Relaxed structures from a DFT study of the Si adatom on Si-terminated MnP-type PdSi(001)

They can include metastable forms and reference structures, such as a clean host or a free molecule. Learned potentials proposed many of the starting structures, and made any amorphous part.

A slab (Pd48Si57), relaxed in r2SCAN with the first 48 atoms held:
105
Lattice="6.9001 -11.1664 0 6.9001 11.1664 0 0 0 24" pbc="T T F"
Si 4.313 -6.566 6.5
Si 7.763 -6.566 6.5
Si 0.863 -0.982 6.5
Si 4.313 -0.982 6.5
Si 7.763 -0.982 6.5
Si 11.213 -0.982 6.5
Si 4.313 4.601 6.5
Si 7.763 4.601 6.5
Pd 6.038 -8.358 7.228
Pd 2.587 -2.775 7.228
Pd 6.038 -2.775 7.228
Pd 9.488 -2.775 7.228
Pd 2.587 2.808 7.228
Pd 6.038 2.808 7.228
Pd 9.488 2.808 7.228
Pd 6.038 8.391 7.228
Pd 6.038 -5.567 7.951
Pd 9.488 -5.567 7.951
Pd 2.587 0.017 7.951
Pd 6.038 0.016 7.951
Pd 9.488 0.017 7.951
Pd 12.938 0.017 7.951
Pd 6.038 5.6 7.951
Pd 9.488 5.6 7.951
Si 7.763 -9.357 8.679
Si 4.313 -3.774 8.679
Si 7.763 -3.774 8.679
Si 11.213 -3.774 8.679
Si 4.313 1.809 8.679
Si 7.763 1.809 8.679
Si 11.213 1.809 8.679
Si 7.763 7.393 8.679
Si 6.038 -7.393 9.565
Si 2.587 -1.809 9.565
Si 6.038 -1.809 9.565
Si 9.488 -1.809 9.565
Si 2.587 3.774 9.565
Si 6.038 3.774 9.565
Si 9.488 3.774 9.565
Si 6.038 9.357 9.565
Pd 4.313 -5.6 10.294
Pd 7.763 -5.6 10.294
Pd 0.863 -0.016 10.294
Pd 4.313 -0.016 10.294
Pd 7.763 -0.017 10.294
Pd 11.213 -0.017 10.294
Pd 4.313 5.567 10.294
Pd 7.763 5.567 10.294
Pd 4.311 2.781 10.949
Pd 11.213 2.776 10.908
Pd 7.774 -8.419 10.961
Pd 4.347 -2.814 11.009
Pd 7.727 -2.798 11.002
Pd 11.196 -2.827 10.967
Pd 7.745 2.759 10.966
Pd 7.81 8.37 11.045
Si 9.47 -4.634 11.727
Si 12.939 0.982 11.732
Si 6.035 -4.626 11.849
Si 2.567 0.923 11.784
Si 9.499 0.932 11.782
Si 6.05 0.973 11.76
Si 6.044 6.568 11.754
Si 9.503 6.554 11.822
Si 7.788 -6.668 12.597
Si 11.228 -1.03 12.64
Si 7.674 4.521 12.618
Si 4.299 -6.559 12.724
Si 7.815 -0.995 12.735
Si 4.329 -0.928 12.697
Si 4.318 4.661 12.668
Si 0.77 -1.083 12.808
Pd 5.945 -8.284 13.176
Pd 9.465 -2.789 13.235
Pd 2.67 2.845 13.228
Pd 9.558 2.859 13.159
Pd 5.925 2.867 13.251
Pd 5.928 8.357 13.322
Pd 2.927 -2.816 13.446
Pd 5.995 -2.735 13.402
Pd 12.787 0.132 13.978
Pd 9.389 -5.548 14.094
Pd 6.276 -5.696 14.191
Pd 9.7 -0.034 14.151
Pd 2.391 0.115 14.198
Pd 6.166 0.155 14.163
Pd 9.228 5.5 14.163
Pd 6.098 5.665 14.153
Si 7.794 7.497 14.647
Si 4.286 1.636 14.807
Si 11.126 -3.863 14.865
Si 7.735 -3.837 14.914
Si 11.138 1.86 14.969
Si 4.309 -4.819 15.155
Si 1.409 2.077 15.244
Si 7.133 2.065 15.33
Si 9.236 3.293 15.491
Si 6.177 -7.984 15.556
Si 9.714 -2.055 15.596
Si 3.063 3.768 15.63
Si 1.997 -1.803 15.661
Si 6.312 -1.685 15.687
Si 5.484 3.747 15.657
Si 4.177 -2.623 15.774
Si 7.927 -2.757 17.008

A slab (Pd48Si57), relaxed in r2SCAN with the first 48 atoms held:
105
Lattice="6.9001 -11.1664 0 6.9001 11.1664 0 0 0 24" pbc="T T F"
Si 4.313 -6.566 6.5
Si 7.763 -6.566 6.5
Si 0.863 -0.982 6.5
Si 4.313 -0.982 6.5
Si 7.763 -0.982 6.5
Si 11.213 -0.982 6.5
Si 4.313 4.601 6.5
Si 7.763 4.601 6.5
Pd 6.038 -8.358 7.228
Pd 2.587 -2.775 7.228
Pd 6.038 -2.775 7.228
Pd 9.488 -2.775 7.228
Pd 2.587 2.808 7.228
Pd 6.038 2.808 7.228
Pd 9.488 2.808 7.228
Pd 6.038 8.391 7.228
Pd 6.038 -5.567 7.951
Pd 9.488 -5.567 7.951
Pd 2.587 0.017 7.951
Pd 6.038 0.016 7.951
Pd 9.488 0.017 7.951
Pd 12.938 0.017 7.951
Pd 6.038 5.6 7.951
Pd 9.488 5.6 7.951
Si 7.763 -9.357 8.679
Si 4.313 -3.774 8.679
Si 7.763 -3.774 8.679
Si 11.213 -3.774 8.679
Si 4.313 1.809 8.679
Si 7.763 1.809 8.679
Si 11.213 1.809 8.679
Si 7.763 7.393 8.679
Si 6.038 -7.393 9.565
Si 2.587 -1.809 9.565
Si 6.038 -1.809 9.565
Si 9.488 -1.809 9.565
Si 2.587 3.774 9.565
Si 6.038 3.774 9.565
Si 9.488 3.774 9.565
Si 6.038 9.357 9.565
Pd 4.313 -5.6 10.294
Pd 7.763 -5.6 10.294
Pd 0.863 -0.016 10.294
Pd 4.313 -0.016 10.294
Pd 7.763 -0.017 10.294
Pd 11.213 -0.017 10.294
Pd 4.313 5.567 10.294
Pd 7.763 5.567 10.294
Pd 7.768 -8.418 10.925
Pd 4.344 -2.805 11.008
Pd 7.726 -2.812 11.004
Pd 11.193 -2.808 10.976
Pd 4.322 2.781 10.951
Pd 7.758 2.756 10.97
Pd 11.208 2.786 10.954
Pd 7.796 8.355 11.031
Si 12.937 0.981 11.72
Si 6.03 -4.625 11.842
Si 9.487 -4.644 11.765
Si 2.576 0.92 11.769
Si 9.514 0.938 11.778
Si 6.022 0.96 11.753
Si 6.013 6.572 11.762
Si 9.513 6.558 11.784
Si 7.833 -6.644 12.588
Si 7.649 4.561 12.581
Si 4.318 -6.568 12.728
Si 7.755 -1.04 12.726
Si 4.278 -0.911 12.705
Si 11.277 -0.946 12.694
Si 4.351 4.619 12.7
Si 0.869 -1.216 12.835
Pd 6.055 -8.292 13.176
Pd 9.477 -2.773 13.245
Pd 5.984 2.839 13.249
Pd 9.516 2.836 13.235
Pd 2.622 2.855 13.168
Pd 5.895 8.368 13.339
Pd 2.896 -2.815 13.427
Pd 5.971 -2.747 13.406
Pd 13.084 0.14 13.963
Pd 9.465 -5.631 14.147
Pd 2.353 0.093 14.141
Pd 9.227 5.581 14.091
Pd 6.266 -5.704 14.169
Pd 9.594 0.032 14.188
Pd 6.049 0.109 14.154
Pd 6.131 5.689 14.175
Si 7.781 1.722 14.643
Si 7.776 7.565 14.682
Si 7.826 -9.208 14.859
Si 7.757 -3.861 14.902
Si 11.121 -3.839 14.873
Si 4.307 -4.802 15.105
Si 10.721 1.962 15.302
Si 4.906 1.998 15.382
Si 2.849 3.342 15.516
Si 5.887 -7.943 15.566
Si 9.659 -2.048 15.599
Si 9.045 3.653 15.646
Si 2.002 -1.765 15.692
Si 6.285 -1.727 15.701
Si 6.581 3.695 15.662
Si 4.154 -2.642 15.806
Si 7.901 -2.786 17.017

A slab (Pd48Si57), relaxed in r2SCAN with the first 48 atoms held:
105
Lattice="6.9001 -11.1664 0 6.9001 11.1664 0 0 0 24" pbc="T T F"
Si 4.313 -6.566 6.5
Si 7.763 -6.566 6.5
Si 0.863 -0.982 6.5
Si 4.313 -0.982 6.5
Si 7.763 -0.982 6.5
Si 11.213 -0.982 6.5
Si 4.313 4.601 6.5
Si 7.763 4.601 6.5
Pd 6.038 -8.358 7.228
Pd 2.587 -2.775 7.228
Pd 6.038 -2.775 7.228
Pd 9.488 -2.775 7.228
Pd 2.587 2.808 7.228
Pd 6.038 2.808 7.228
Pd 9.488 2.808 7.228
Pd 6.038 8.391 7.228
Pd 6.038 -5.567 7.951
Pd 9.488 -5.567 7.951
Pd 2.587 0.017 7.951
Pd 6.038 0.016 7.951
Pd 9.488 0.017 7.951
Pd 12.938 0.017 7.951
Pd 6.038 5.6 7.951
Pd 9.488 5.6 7.951
Si 7.763 -9.357 8.679
Si 4.313 -3.774 8.679
Si 7.763 -3.774 8.679
Si 11.213 -3.774 8.679
Si 4.313 1.809 8.679
Si 7.763 1.809 8.679
Si 11.213 1.809 8.679
Si 7.763 7.393 8.679
Si 6.038 -7.393 9.565
Si 2.587 -1.809 9.565
Si 6.038 -1.809 9.565
Si 9.488 -1.809 9.565
Si 2.587 3.774 9.565
Si 6.038 3.774 9.565
Si 9.488 3.774 9.565
Si 6.038 9.357 9.565
Pd 4.313 -5.6 10.294
Pd 7.763 -5.6 10.294
Pd 0.863 -0.016 10.294
Pd 4.313 -0.016 10.294
Pd 7.763 -0.017 10.294
Pd 11.213 -0.017 10.294
Pd 4.313 5.567 10.294
Pd 7.763 5.567 10.294
Pd 7.766 2.781 10.925
Pd 7.75 -8.382 10.968
Pd 4.297 -2.803 11.046
Pd 7.743 -2.804 10.959
Pd 11.226 -2.8 11.034
Pd 4.314 2.741 10.97
Pd 11.225 2.721 10.977
Pd 7.772 8.349 10.998
Si 2.563 1.001 11.729
Si 6.056 0.955 11.748
Si 6.035 -4.6 11.77
Si 9.48 -4.604 11.75
Si 9.499 0.914 11.771
Si 12.942 0.941 11.782
Si 9.489 6.54 11.818
Si 6.056 6.582 11.814
Si 4.282 -6.713 12.578
Si 4.349 4.484 12.577
Si 7.759 -6.466 12.703
Si 4.36 -1.052 12.703
Si 0.902 -0.913 12.677
Si 7.771 -0.905 12.692
Si 7.768 4.679 12.734
Si 11.242 -1.235 12.887
Pd 9.351 2.805 13.201
Pd 6.17 2.858 13.187
Pd 6.163 -8.357 13.326
Pd 9.215 -2.793 13.314
Pd 6.199 -2.745 13.345
Pd 2.462 2.872 13.285
Pd 2.411 -2.764 13.429
Pd 6.268 8.389 13.476
Pd 5.807 -5.628 14.032
Pd 9.739 -5.586 14.033
Pd 9.632 0.035 14.144
Pd 5.995 0.107 14.123
Pd 12.938 0.08 14.092
Pd 2.776 0.199 14.089
Pd 9.705 5.493 14.193
Pd 5.797 5.601 14.183
Si 4.325 -3.775 14.661
Si 11.157 -3.634 14.669
Si 11.227 1.879 14.678
Si 4.287 2.042 14.716
Si 7.803 -9.402 14.992
Si 7.689 1.934 15.118
Si 7.776 6.592 15.077
Si 7.773 -5.469 15.447
Si 7.718 -3.122 15.551
Si 5.64 -1.881 15.65
Si 3.145 -1.648 15.602
Si 9.61 3.348 15.611
Si 5.909 3.52 15.592
Si 7.67 8.873 15.569
Si 9.806 -1.937 15.661
Si 6.423 -7.491 15.818
Si 2.287 3.698 15.767

A slab (Pd48Si57), relaxed in r2SCAN with the first 48 atoms held:
105
Lattice="6.9001 -11.1664 0 6.9001 11.1664 0 0 0 24" pbc="T T F"
Si 4.313 -6.566 6.5
Si 7.763 -6.566 6.5
Si 0.863 -0.982 6.5
Si 4.313 -0.982 6.5
Si 7.763 -0.982 6.5
Si 11.213 -0.982 6.5
Si 4.313 4.601 6.5
Si 7.763 4.601 6.5
Pd 6.038 -8.358 7.228
Pd 2.587 -2.775 7.228
Pd 6.038 -2.775 7.228
Pd 9.488 -2.775 7.228
Pd 2.587 2.808 7.228
Pd 6.038 2.808 7.228
Pd 9.488 2.808 7.228
Pd 6.038 8.391 7.228
Pd 6.038 -5.567 7.951
Pd 9.488 -5.567 7.951
Pd 2.587 0.017 7.951
Pd 6.038 0.016 7.951
Pd 9.488 0.017 7.951
Pd 12.938 0.017 7.951
Pd 6.038 5.6 7.951
Pd 9.488 5.6 7.951
Si 7.763 -9.357 8.679
Si 4.313 -3.774 8.679
Si 7.763 -3.774 8.679
Si 11.213 -3.774 8.679
Si 4.313 1.809 8.679
Si 7.763 1.809 8.679
Si 11.213 1.809 8.679
Si 7.763 7.393 8.679
Si 6.038 -7.393 9.565
Si 2.587 -1.809 9.565
Si 6.038 -1.809 9.565
Si 9.488 -1.809 9.565
Si 2.587 3.774 9.565
Si 6.038 3.774 9.565
Si 9.488 3.774 9.565
Si 6.038 9.357 9.565
Pd 4.313 -5.6 10.294
Pd 7.763 -5.6 10.294
Pd 0.863 -0.016 10.294
Pd 4.313 -0.016 10.294
Pd 7.763 -0.017 10.294
Pd 11.213 -0.017 10.294
Pd 4.313 5.567 10.294
Pd 7.763 5.567 10.294
Pd 7.763 2.789 10.925
Pd 7.762 -8.377 10.992
Pd 4.337 -2.812 10.96
Pd 7.759 -2.818 10.975
Pd 11.184 -2.803 11.016
Pd 4.306 2.744 10.986
Pd 11.227 2.755 10.98
Pd 7.758 8.358 10.97
Si 9.469 0.932 11.74
Si 6.032 -4.638 11.781
Si 9.486 -4.601 11.764
Si 6.038 0.933 11.759
Si 2.573 0.95 11.802
Si 12.957 0.981 11.771
Si 9.478 6.54 11.784
Si 6.059 6.557 11.807
Si 4.257 -6.671 12.629
Si 4.433 4.482 12.62
Si 7.742 -6.481 12.741
Si 4.34 -1.045 12.705
Si 7.716 -0.977 12.668
Si 11.152 -1.014 12.71
Si 0.869 -0.946 12.675
Si 7.792 4.68 12.724
Pd 2.591 -2.704 13.194
Pd 6.185 2.813 13.209
Pd 9.369 2.818 13.174
Pd 6.121 -8.337 13.344
Pd 6.095 -2.749 13.269
Pd 2.503 2.8 13.344
Pd 6.085 8.476 13.268
Pd 9.312 -2.772 13.377
Pd 9.745 -5.619 14.008
Pd 5.774 -5.574 14.101
Pd 9.43 0.065 14.119
Pd 12.872 0.104 14.127
Pd 9.678 5.573 14.144
Pd 2.607 -0.01 14.162
Pd 5.991 0.037 14.161
Pd 5.999 5.53 14.225
Si 11.255 -3.795 14.616
Si 11.17 1.843 14.716
Si 4.317 1.85 14.716
Si 4.281 -3.669 14.888
Si 7.762 -9.4 15.005
Si 7.834 1.879 15.057
Si 7.798 -5.485 15.452
Si 2.251 -2.386 15.525
Si 7.029 7.493 15.461
Si 5.928 -1.98 15.607
Si 9.941 -1.815 15.645
Si 5.942 3.352 15.612
Si 9.662 3.453 15.581
Si 7.989 -3.159 15.698
Si 12.403 -1.847 15.685
Si 6.375 -7.468 15.802
Si 9.14 -7.509 15.811

A slab (Pd48Si57), relaxed in r2SCAN with the first 48 atoms held:
105
Lattice="6.9001 -11.1664 0 6.9001 11.1664 0 0 0 24" pbc="T T F"
Si 4.313 -6.566 6.5
Si 7.763 -6.566 6.5
Si 0.863 -0.982 6.5
Si 4.313 -0.982 6.5
Si 7.763 -0.982 6.5
Si 11.213 -0.982 6.5
Si 4.313 4.601 6.5
Si 7.763 4.601 6.5
Pd 6.038 -8.358 7.228
Pd 2.587 -2.775 7.228
Pd 6.038 -2.775 7.228
Pd 9.488 -2.775 7.228
Pd 2.587 2.808 7.228
Pd 6.038 2.808 7.228
Pd 9.488 2.808 7.228
Pd 6.038 8.391 7.228
Pd 6.038 -5.567 7.951
Pd 9.488 -5.567 7.951
Pd 2.587 0.017 7.951
Pd 6.038 0.016 7.951
Pd 9.488 0.017 7.951
Pd 12.938 0.017 7.951
Pd 6.038 5.6 7.951
Pd 9.488 5.6 7.951
Si 7.763 -9.357 8.679
Si 4.313 -3.774 8.679
Si 7.763 -3.774 8.679
Si 11.213 -3.774 8.679
Si 4.313 1.809 8.679
Si 7.763 1.809 8.679
Si 11.213 1.809 8.679
Si 7.763 7.393 8.679
Si 6.038 -7.393 9.565
Si 2.587 -1.809 9.565
Si 6.038 -1.809 9.565
Si 9.488 -1.809 9.565
Si 2.587 3.774 9.565
Si 6.038 3.774 9.565
Si 9.488 3.774 9.565
Si 6.038 9.357 9.565
Pd 4.313 -5.6 10.294
Pd 7.763 -5.6 10.294
Pd 0.863 -0.016 10.294
Pd 4.313 -0.016 10.294
Pd 7.763 -0.017 10.294
Pd 11.213 -0.017 10.294
Pd 4.313 5.567 10.294
Pd 7.763 5.567 10.294
Pd 7.739 -8.443 10.947
Pd 4.365 -2.808 10.986
Pd 11.198 -2.836 10.967
Pd 7.786 2.744 10.963
Pd 4.342 2.792 10.956
Pd 11.232 2.781 10.983
Pd 7.759 8.382 11.031
Pd 7.754 -2.798 11.054
Si 9.516 6.608 11.703
Si 9.483 -4.649 11.79
Si 2.567 0.926 11.762
Si 12.938 0.903 11.81
Si 6.019 0.997 11.758
Si 9.488 0.98 11.782
Si 6.021 6.543 11.79
Si 6.042 -4.652 11.884
Si 7.764 4.568 12.533
Si 7.795 -6.689 12.578
Si 11.121 -0.994 12.578
Si 4.248 -0.911 12.655
Si 4.407 4.605 12.722
Si 4.392 -6.554 12.771
Si 0.715 -1.08 12.834
Si 7.692 -0.999 12.754
Pd 2.631 2.831 13.163
Pd 6.1 2.905 13.243
Pd 6.04 -8.397 13.285
Pd 2.837 -2.764 13.303
Pd 9.597 -2.798 13.334
Pd 9.538 2.87 13.28
Pd 5.973 -2.739 13.415
Pd 5.882 8.367 13.355
Pd 9.315 5.668 13.954
Pd 9.451 -5.711 14.13
Pd 2.393 0.022 14.121
Pd 5.809 0.236 14.137
Pd 9.496 0.043 14.165
Pd 12.552 -0.013 14.163
Pd 6.364 5.672 14.198
Pd 6.336 -5.799 14.27
Si 7.822 7.6 14.642
Si 7.851 -3.98 14.803
Si 7.723 1.577 14.763
Si 4.344 6.905 14.901
Si 8.087 -9.234 14.97
Si 11.104 1.965 15.017
Si 11.128 -1.893 15.37
Si 4.316 -5.412 15.523
Si 4.308 -3.053 15.503
Si 5.2 2.244 15.467
Si 3.033 3.402 15.502
Si 2.25 -1.874 15.645
Si 6.241 -1.573 15.62
Si 7.17 3.702 15.633
Si 6.152 -7.988 15.719
Si 8.643 -1.962 15.661
Si 9.636 3.886 15.723

A slab (Pd72Si85), relaxed in r2SCAN with the first 72 atoms held:
157
Lattice="10.3501 -11.1664 0 10.3501 11.1664 0 0 0 24" pbc="T T F"
Si 7.763 -6.566 6.5
Si 11.213 -6.566 6.5
Si 4.313 -0.982 6.5
Si 7.763 -0.982 6.5
Si 11.213 -0.982 6.5
Si 14.663 -0.982 6.5
Si 18.113 -0.982 6.5
Si 4.313 4.601 6.5
Si 7.763 4.601 6.5
Si 11.213 4.601 6.5
Si 14.663 4.601 6.5
Si 11.213 10.184 6.5
Pd 9.488 -8.358 7.228
Pd 12.938 -8.358 7.228
Pd 2.587 -2.775 7.228
Pd 6.038 -2.775 7.228
Pd 9.488 -2.775 7.228
Pd 12.938 -2.775 7.228
Pd 16.388 -2.775 7.228
Pd 6.038 2.808 7.228
Pd 9.488 2.808 7.228
Pd 12.938 2.808 7.228
Pd 16.388 2.808 7.228
Pd 9.488 8.391 7.228
Pd 6.038 -5.567 7.951
Pd 9.488 -5.567 7.951
Pd 12.938 -5.567 7.951
Pd 2.587 0.016 7.951
Pd 6.038 0.016 7.951
Pd 9.488 0.016 7.951
Pd 12.938 0.017 7.951
Pd 16.388 0.017 7.951
Pd 19.838 0.017 7.951
Pd 6.038 5.6 7.951
Pd 9.488 5.6 7.951
Pd 12.938 5.6 7.951
Si 11.213 -9.357 8.679
Si 4.313 -3.774 8.679
Si 7.763 -3.774 8.679
Si 11.213 -3.774 8.679
Si 14.663 -3.774 8.679
Si 4.313 1.809 8.679
Si 7.763 1.809 8.679
Si 11.213 1.809 8.679
Si 14.663 1.809 8.679
Si 18.113 1.809 8.679
Si 7.763 7.393 8.679
Si 11.213 7.393 8.679
Si 9.488 -7.393 9.565
Si 12.938 -7.393 9.565
Si 2.587 -1.809 9.565
Si 6.038 -1.809 9.565
Si 9.488 -1.809 9.565
Si 12.938 -1.809 9.565
Si 16.388 -1.809 9.565
Si 6.038 3.774 9.565
Si 9.488 3.774 9.565
Si 12.938 3.774 9.565
Si 16.388 3.774 9.565
Si 9.488 9.357 9.565
Pd 7.763 -5.6 10.294
Pd 11.213 -5.6 10.294
Pd 14.663 -5.6 10.294
Pd 0.863 -0.016 10.294
Pd 4.313 -0.017 10.294
Pd 7.763 -0.016 10.294
Pd 11.213 -0.017 10.294
Pd 14.663 -0.017 10.294
Pd 18.113 -0.017 10.294
Pd 7.763 5.567 10.294
Pd 11.213 5.567 10.294
Pd 14.663 5.567 10.294
Pd 4.335 -2.843 10.938
Pd 14.691 -2.807 10.901
Pd 7.755 8.336 10.946
Pd 11.207 8.357 10.93
Pd 7.788 -8.388 11.044
Pd 11.231 -8.381 10.976
Pd 7.746 -2.8 10.953
Pd 11.196 -2.833 10.967
Pd 4.285 2.783 11.028
Pd 7.756 2.786 11.007
Pd 11.217 2.77 11.012
Pd 14.659 2.772 10.996
Si 12.942 -4.581 11.721
Si 12.923 6.535 11.729
Si 9.488 6.554 11.731
Si 9.511 -10.194 11.819
Si 6.045 -4.67 11.798
Si 9.467 -4.648 11.783
Si 2.577 0.945 11.829
Si 12.931 0.939 11.802
Si 6.048 1.004 11.779
Si 9.482 0.982 11.776
Si 16.389 0.986 11.787
Si 6.046 6.523 11.763
Si 4.364 -1.059 12.544
Si 11.195 -1.107 12.618
Si 18.078 -1.078 12.58
Si 14.545 4.624 12.649
Si 11.242 -6.45 12.692
Si 7.724 -0.923 12.723
Si 14.671 -0.896 12.724
Si 11.082 4.519 12.699
Si 4.33 4.575 12.699
Si 11.245 10.161 12.736
Si 7.73 -6.691 12.807
Si 7.789 4.59 12.758
Pd 13.07 -2.665 13.135
Pd 6.069 -2.751 13.218
Pd 9.353 -2.768 13.249
Pd 2.603 -2.747 13.156
Pd 16.289 -2.709 13.17
Pd 9.533 8.458 13.192
Pd 9.458 2.788 13.346
Pd 13.025 2.798 13.334
Pd 6.057 2.856 13.344
Pd 9.787 -8.351 13.374
Pd 12.782 -8.33 13.356
Pd 16.317 2.789 13.377
Pd 9.471 5.777 14.024
Pd 13.085 -5.418 14.055
Pd 9.592 -0.053 14.075
Pd 5.866 0.015 14.135
Pd 6.05 5.692 14.133
Pd 12.641 5.662 14.073
Pd 5.82 -5.583 14.199
Pd 9.403 -5.515 14.198
Pd 2.86 -0.15 14.183
Pd 19.613 -0.098 14.16
Pd 12.669 -0.016 14.201
Pd 16.577 -0.004 14.18
Si 4.226 1.816 14.711
Si 18.23 1.873 14.697
Si 7.632 -3.923 14.781
Si 14.64 1.257 14.92
Si 7.683 7.468 14.928
Si 14.472 -3.583 15.048
Si 11.252 1.864 14.989
Si 11.394 7.548 14.958
Si 0.892 0.606 15.21
Si 14.791 3.648 15.228
Si 5.022 -3.599 15.396
Si 10.463 -3.574 15.367
Si 12.483 -2.26 15.425
Si 2.97 -2.326 15.522
Si 16.327 -2.129 15.538
Si 8.97 1.798 15.533
Si 13.392 -7.258 15.601
Si 6.536 -1.826 15.649
Si 8.909 -1.824 15.629
Si 6.62 1.794 15.648
Si 9.518 8.885 15.591
Si 11.289 -8.334 15.746
Si 9.116 -7.448 15.682
Si 5.491 3.84 15.738
Si 12.476 3.86 15.666

A slab (Pd72Si85), relaxed in r2SCAN with the first 72 atoms held:
157
Lattice="10.3501 -11.1664 0 10.3501 11.1664 0 0 0 24" pbc="T T F"
Si 7.763 -6.566 6.5
Si 11.213 -6.566 6.5
Si 4.313 -0.982 6.5
Si 7.763 -0.982 6.5
Si 11.213 -0.982 6.5
Si 14.663 -0.982 6.5
Si 18.113 -0.982 6.5
Si 4.313 4.601 6.5
Si 7.763 4.601 6.5
Si 11.213 4.601 6.5
Si 14.663 4.601 6.5
Si 11.213 10.184 6.5
Pd 9.488 -8.358 7.228
Pd 12.938 -8.358 7.228
Pd 2.587 -2.775 7.228
Pd 6.038 -2.775 7.228
Pd 9.488 -2.775 7.228
Pd 12.938 -2.775 7.228
Pd 16.388 -2.775 7.228
Pd 6.038 2.808 7.228
Pd 9.488 2.808 7.228
Pd 12.938 2.808 7.228
Pd 16.388 2.808 7.228
Pd 9.488 8.391 7.228
Pd 6.038 -5.567 7.951
Pd 9.488 -5.567 7.951
Pd 12.938 -5.567 7.951
Pd 2.587 0.016 7.951
Pd 6.038 0.016 7.951
Pd 9.488 0.016 7.951
Pd 12.938 0.017 7.951
Pd 16.388 0.017 7.951
Pd 19.838 0.017 7.951
Pd 6.038 5.6 7.951
Pd 9.488 5.6 7.951
Pd 12.938 5.6 7.951
Si 11.213 -9.357 8.679
Si 4.313 -3.774 8.679
Si 7.763 -3.774 8.679
Si 11.213 -3.774 8.679
Si 14.663 -3.774 8.679
Si 4.313 1.809 8.679
Si 7.763 1.809 8.679
Si 11.213 1.809 8.679
Si 14.663 1.809 8.679
Si 18.113 1.809 8.679
Si 7.763 7.393 8.679
Si 11.213 7.393 8.679
Si 9.488 -7.393 9.565
Si 12.938 -7.393 9.565
Si 2.587 -1.809 9.565
Si 6.038 -1.809 9.565
Si 9.488 -1.809 9.565
Si 12.938 -1.809 9.565
Si 16.388 -1.809 9.565
Si 6.038 3.774 9.565
Si 9.488 3.774 9.565
Si 12.938 3.774 9.565
Si 16.388 3.774 9.565
Si 9.488 9.357 9.565
Pd 7.763 -5.6 10.294
Pd 11.213 -5.6 10.294
Pd 14.663 -5.6 10.294
Pd 0.863 -0.016 10.294
Pd 4.313 -0.017 10.294
Pd 7.763 -0.016 10.294
Pd 11.213 -0.017 10.294
Pd 14.663 -0.017 10.294
Pd 18.113 -0.017 10.294
Pd 7.763 5.567 10.294
Pd 11.213 5.567 10.294
Pd 14.663 5.567 10.294
Pd 7.78 -2.81 10.92
Pd 14.638 -2.794 10.927
Pd 7.776 -8.39 11.02
Pd 11.239 -8.401 10.958
Pd 4.349 -2.835 10.978
Pd 11.214 -2.807 10.983
Pd 4.268 2.77 11.01
Pd 7.748 2.773 10.972
Pd 11.257 2.782 11.006
Pd 14.645 2.768 10.981
Pd 7.751 8.318 10.965
Pd 11.2 8.374 11.021
Si 12.965 -4.576 11.744
Si 9.496 0.99 11.732
Si 12.922 6.608 11.734
Si 9.501 -10.199 11.769
Si 6.074 -4.664 11.788
Si 9.453 -4.666 11.773
Si 16.357 -4.649 11.772
Si 2.588 0.957 11.786
Si 6.03 0.952 11.775
Si 12.941 0.987 11.807
Si 16.383 0.956 11.786
Si 9.482 6.537 11.792
Si 4.477 -1.097 12.624
Si 18.02 -1.107 12.575
Si 11.177 -1.028 12.614
Si 14.589 4.622 12.613
Si 11.229 -6.522 12.666
Si 7.837 -0.917 12.662
Si 4.273 4.531 12.716
Si 7.732 4.577 12.671
Si 11.184 4.605 12.694
Si 7.728 -6.695 12.804
Si 14.616 -0.859 12.754
Si 11.2 10.207 12.768
Pd 6.269 -2.761 13.217
Pd 9.383 -2.772 13.217
Pd 16.219 -2.726 13.168
Pd 9.49 2.87 13.21
Pd 9.718 -8.343 13.286
Pd 2.632 -2.724 13.314
Pd 13.028 -2.68 13.254
Pd 6.062 2.76 13.319
Pd 16.297 2.763 13.35
Pd 12.793 -8.346 13.351
Pd 13.052 2.888 13.351
Pd 9.425 8.353 13.359
Pd 19.567 -0.066 14.04
Pd 2.868 -0.042 14.046
Pd 5.828 -5.619 14.092
Pd 12.953 -5.427 14.135
Pd 9.612 0.099 14.109
Pd 6.051 5.545 14.077
Pd 12.826 5.762 14.099
Pd 9.386 -5.53 14.196
Pd 6.071 -0.054 14.17
Pd 16.557 -0.032 14.186
Pd 12.635 0.134 14.193
Pd 9.36 5.583 14.17
Si 11.185 -3.802 14.566
Si 4.424 -3.696 14.731
Si 18.175 1.868 14.662
Si 7.574 7.397 14.736
Si 4.365 1.708 14.789
Si 7.794 1.669 14.783
Si 11.208 7.487 14.86
Si 14.656 1.22 14.985
Si 11.189 2.037 15.011
Si 8.172 -3.582 15.275
Si 14.941 3.575 15.324
Si 14.126 -3.486 15.413
Si 0.867 0.114 15.411
Si 11.251 -8.683 15.49
Si 16.265 -2.215 15.548
Si 9.156 -7.553 15.625
Si 13.243 -7.337 15.594
Si 6.127 -2.236 15.604
Si 9.912 -1.882 15.603
Si 12.385 -1.861 15.642
Si 9.213 3.39 15.615
Si 12.648 3.924 15.65
Si 5.276 3.693 15.718
Si 2.272 -1.915 15.801
Si 9.746 9.29 15.804
